Calculated properties

Within HSE06, orthorhombic GaInPSb (space group I212121) is found to have a density of 5.167 g/cm3, a mean NN distance of 2.521 Å, a cell length a of 6.007 Å, a length of lattice vector b of 6.017 Å, a c-axis lattice parameter of 12.00 Å and an average nearest-neighbor distance at the 4-coordinate In site of 2.692 Å. W5Al (space group Cmmm) was studied in r2SCAN, where its density equals 16.66 g/cm3, its mean NN distance equals 2.695 Å, its cell length a equals 4.474 Å, its length of lattice vector b equals 9.379 Å, its c-axis lattice parameter equals 4.496 Å and its average nearest-neighbor distance at the 14-coordinate Al site equals 2.920 Å. tetragonal In2PdNi (space group P4/mmm) was studied in r2SCAN, where its density equals 10.01 g/cm3, its mean NN distance equals 2.771 Å, its cell length a equals 4.543 Å, its c-axis lattice parameter equals 3.175 Å and its average nearest-neighbor distance at the 12-coordinate In site equals 2.912 Å. Within r2SCAN, CsNaMg2As2 (space group P4mm) is found to have a density of 3.369 g/cm3, a mean NN distance of 2.937 Å, a cell length a of 4.477 Å, a c-axis lattice parameter of 8.712 Å and an average nearest-neighbor distance at the 4-coordinate As site of 2.699 Å. Within r2SCAN+D3(BJ), orthorhombic Sb4Se3 (space group Pnma) is found to have a density of 5.223 g/cm3, a mean NN distance of 2.575 Å, a cell length a of 9.665 Å, a length of lattice vector b of 8.678 Å, a c-axis lattice parameter of 10.98 Å and an average nearest-neighbor distance at the 3-coordinate Sb site of 2.734 Å. monoclinic NbMo (space group C2/m) was studied in r2SCAN, where its density equals 9.384 g/cm3, its mean NN distance equals 2.760 Å, its cell length a equals 9.691 Å, its length of lattice vector b equals 4.547 Å, its c-axis lattice parameter equals 5.535 Å and its β angle of the conventional unit cell equals 124.7 deg. Within r2SCAN, orthorhombic Ag2Au (space group Cmcm) is found to have a density of 13.13 g/cm3, a mean NN distance of 2.892 Å, a cell length a of 8.686 Å, a length of lattice vector b of 5.029 Å, a c-axis lattice parameter of 4.780 Å and an average nearest-neighbor distance at the 12-coordinate Au site of 2.908 Å. Within r2SCAN, hexagonal LaZr3 (space group P-6m2) is found to have a density of 6.611 g/cm3, a mean NN distance of 3.190 Å, a cell length a of 3.309 Å, a c-axis lattice parameter of 10.93 Å and an average nearest-neighbor distance at the 12-coordinate La site of 3.416 Å. tetragonal YInV2O8 (space group I-4) was studied in r2SCAN, where its density equals 5.278 g/cm3, its mean NN distance equals 1.819 Å, its cell length a equals 4.965 Å, its c-axis lattice parameter equals 11.07 Å and its average nearest-neighbor distance at the 8-coordinate In site equals 2.303 Å. Within HSE06, monoclinic Ba2SrIn2As2P2 (space group Cm) is found to have a density of 5.064 g/cm3, a mean NN distance of 2.802 Å, a cell length a of 16.60 Å, a length of lattice vector b of 4.292 Å, a c-axis lattice parameter of 7.835 Å and a β angle of the conventional unit cell of 109.3 deg. monoclinic Cu5In (space group P2/m) was studied in r2SCAN, where its density equals 9.184 g/cm3, its mean NN distance equals 2.552 Å and its mean bond length at the In site for 12-fold coordination equals 2.683 Å. NaCu3SSe (space group P3m1) was studied in r2SCAN, where its density equals 4.142 g/cm3, its mean NN distance equals 2.359 Å, its cell length a equals 5.050 Å, its c-axis lattice parameter equals 5.894 Å and its average nearest-neighbor distance at the 6-coordinate Na site equals 3.172 Å. Within r2SCAN, LiInF4 (space group Cmmm) is found to have a density of 4.550 g/cm3, a mean NN distance of 1.989 Å, a cell length a of 6.564 Å, a length of lattice vector b of 6.620 Å, a c-axis lattice parameter of 3.322 Å and an average nearest-neighbor distance at the 6-coordinate In site of 2.095 Å. Within rVV10, TlInH2S2 (space group P-1) is found to have a density of 4.529 g/cm3, a mean NN distance of 1.949 Å, a cell length a of 3.997 Å, a length of lattice vector b of 6.959 Å, a c-axis lattice parameter of 10.84 Å and a mean bond length at the In site for 4-fold coordination of 2.608 Å. Within r2SCAN, tetragonal In3Ga2Al2Sb7 (space group I-4m2) is found to have a density of 5.209 g/cm3, a mean NN distance of 2.721 Å, a cell length a of 4.472 Å, a c-axis lattice parameter of 44.33 Å and an average nearest-neighbor distance at the 4-coordinate Sb site of 2.741 Å. Within r2SCAN, orthorhombic W2CuNi (space group Pmm2) is found to have a density of 15.18 g/cm3, a mean NN distance of 2.603 Å, a cell length a of 2.649 Å, a length of lattice vector b of 4.312 Å, a c-axis lattice parameter of 4.693 Å and an average nearest-neighbor distance at the 12-coordinate Cu site of 2.659 Å. InGa3Te10 (space group Cm) was studied in r2SCAN+D3(BJ), where its density equals 5.702 g/cm3, its mean NN distance equals 2.693 Å, its cell length a equals 16.29 Å, its length of lattice vector b equals 4.202 Å, its c-axis lattice parameter equals 13.62 Å and its β angle of the conventional unit cell equals 91.13 deg. tetragonal GdY5Ag4Al2 (space group I4/mmm) was studied in PBEsol, where its density equals 6.534 g/cm3, its mean NN distance equals 3.086 Å, its cell length a equals 5.033 Å, its c-axis lattice parameter equals 21.81 Å, its mean bond length at the Y site for 8-fold coordination equals 3.097 Å and its mean bond length at the Gd site for 8-fold coordination equals 3.144 Å. When BiNbO4 (phase not stated) is measured, the density is 7.297 g/cm³ (from XRD lattice parameters). tetragonal BiNbO4 (space group I41/amd) was studied in HSE06, where its density equals 6.492 g/cm3, its mean NN distance equals 1.926 Å, its cell length a equals 7.434 Å, its c-axis lattice parameter equals 6.774 Å and its average nearest-neighbor distance at the 4-coordinate Nb site equals 1.837 Å. Within HSE06, hexagonal Ca3NAs (space group P63/mmc) is found to have a density of 3.126 g/cm3, a mean NN distance of 2.511 Å, a cell length a of 6.617 Å, a c-axis lattice parameter of 5.859 Å and an average nearest-neighbor distance at the 12-coordinate As site of 3.439 Å. SrPdCl4 (space group I4/mcm) was studied in HSE06, where its density equals 3.600 g/cm3, its mean NN distance equals 2.434 Å, its cell length a equals 7.020 Å, its c-axis lattice parameter equals 12.57 Å and its mean bond length at the Pd site for 4-fold coordination equals 2.316 Å. RbNaLiP (space group R3m) was studied in HSE06, where its density equals 2.134 g/cm3, its mean NN distance equals 2.870 Å, its cell length a equals 4.619 Å, its c-axis lattice parameter equals 18.50 Å and its average nearest-neighbor distance at the 6-coordinate P site equals 2.745 Å. rhombohedral Hg4MgS5 (space group R3m) was studied in r2SCAN, where its density equals 6.467 g/cm3, its mean NN distance equals 2.531 Å, its cell length a equals 4.159 Å, its c-axis lattice parameter equals 50.76 Å and its average nearest-neighbor distance at the 4-coordinate Mg site equals 2.482 Å. tetragonal Zr2As (space group I4/mmm) was studied in r2SCAN, where its density equals 7.223 g/cm3, its mean NN distance equals 2.784 Å, its cell length a equals 3.944 Å, its c-axis lattice parameter equals 15.22 Å and its average distance from the Zr site to its first coordination shell equals 2.838 Å. Within r2SCAN, trigonal Cd2Sn4Se5Te (space group P3m1) is found to have a density of 6.324 g/cm3, a mean NN distance of 2.940 Å, a cell length a of 4.245 Å, a c-axis lattice parameter of 20.56 Å and an average nearest-neighbor distance at the 6-coordinate Cd site of 2.924 Å. In the lab, CdGa2S4 (I-4) shows a density of 4.03 g/cm³ (defect chalcopyrite) and a = 5.577, c = 10.08 Å (thiogallate). Within r2SCAN, defect chalcopyrite CdGa2S4 (space group I-4) is found to have a density of 3.952 g/cm3, a mean NN distance of 2.322 Å, a cell length a of 5.595 Å, a c-axis lattice parameter of 10.20 Å and an average nearest-neighbor distance at the 4-coordinate Cd site of 2.547 Å. Within r2SCAN, ZrHf2CuN (space group P4/mmm) is found to have a density of 10.47 g/cm3, a mean NN distance of 2.360 Å, a cell length a of 4.348 Å, a c-axis lattice parameter of 4.412 Å and an average nearest-neighbor distance at the 2-coordinate Hf site of 2.174 Å. Within r2SCAN, W2GaC (space group R3m) is found to have a density of 14.26 g/cm3, a mean NN distance of 2.279 Å, a cell length a of 2.991 Å, a c-axis lattice parameter of 20.27 Å and an average nearest-neighbor distance at the 3-coordinate W site of 2.129 Å. rhombohedral CsKPdH2 (space group R3m) was studied in HSE06, where its density equals 3.115 g/cm3, its mean NN distance equals 2.161 Å, its cell length a equals 5.323 Å, its c-axis lattice parameter equals 18.28 Å and its average nearest-neighbor distance at the 7-coordinate K site equals 3.198 Å. Within rVV10, rhombohedral GdAuSTe (space group R-3m) is found to have a density of 7.638 g/cm3, a mean NN distance of 2.754 Å, a cell length a of 4.590 Å, a c-axis lattice parameter of 36.74 Å and an average nearest-neighbor distance at the 4-coordinate Gd site of 2.813 Å. Within r2SCAN, monoclinic BaSr3CaO5 (space group Cm) is found to have a density of 4.983 g/cm3, a mean NN distance of 2.476 Å, a cell length a of 11.52 Å, a length of lattice vector b of 5.191 Å, a c-axis lattice parameter of 8.169 Å and a β angle of the conventional unit cell of 134.8 deg. Within r2SCAN, rhombohedral Zr2Pt2GeSn (space group R3m) is found to have a density of 10.25 g/cm3, a mean NN distance of 2.676 Å, a cell length a of 4.437 Å, a c-axis lattice parameter of 21.77 Å and an average nearest-neighbor distance at the 4-coordinate Sn site of 2.739 Å.